Simulation summary

Q: What does PBEsol give for cubic AlZnMg (#216)?
A: The formation energy is 0.02 eV per atom.